Computed values

Crystal & System & Method & Remark & Equilibrium Si-H bond length, charge state 0 [angstrom] & Harmonic Si-H stretching-mode wavenumber (q = 0) [cm^-1] & Anharmonic silicon-hydrogen stretching wavenumber, charge 0 [cm^-1] & Harmonic ω(Si-D) at charge state 0 [cm^-1] & Anharmonically corrected Si-D stretch wavenumber for charge state 0 [cm^-1] \\
\hline
a regular Si-Si bond with added 2 H near the interface of SiO2 on relaxed Si0.25Ge0.75(001) & 0.7 Å into the Si0.25Ge0.75 from interface 2 & DFT-r2SCAN & one site in one model; this method missed its lab check & 1.493 & 2135 & 2053 & 1536 & 1493 \\